Compound	Space group	Case	Theory	Remark	Result
ZnO	-	point defect Re_Zn, overall spin moment 2 μB when the defect charge is +3, 3 μB when it is +2	DD-r2SCAN	-	(3+/2+) thermodynamic transition level above the valence band edge 2.36 eV; (3+/2+) thermodynamic transition level below the conduction band edge 0.99 eV
Ga7AlAs8	F-43m, no. 216	point defect Ru_i, ordered alloy	hybrid DFT (HSE06)	a lower state may be missing; spin-orbit coupling matters here, and is left out; less sure for a partly filled d or f shell; a charge may not be stable; this method missed its lab check	(2+/+) thermodynamic transition level above the valence band edge 0.22 eV; (2+/+) thermodynamic transition level below the conduction band edge 1.27 eV
an extra In atom in amorphous Ga2O3	-	mean over cells' lowest sites	DD-PBE0 on r2SCAN geometries	not checked against measurements; a learned potential made the glass; charge or spin leaves the guest in some cells; an electronic state is unsure; this method may prefer other sites; a charge between them is left out, as it didn't stay on the guest	(3+/+) thermodynamic transition level above the valence band edge 3.72 eV
AlN	-	point defect Sb_N, overall spin moment 0 μB when the defect charge is +6, 1 μB when it is +5	hybrid DFT (HSE06)	one charge is never the lowest (negative U); an unsure charge correction	(6+/5+) thermodynamic transition level above the valence band edge 0.83 eV; (6+/5+) thermodynamic transition level below the conduction band edge 4.77 eV